Sr3AgPtO6 (R-3c) | r2SCAN | average second-order on-site IFC of Ag atoms: 83 N/m | average second-order on-site IFC of Sr atoms: 106 N/m | average second-order on-site IFC of Pt atoms: 706 N/m | average second-order on-site IFC of O atoms: 147 N/m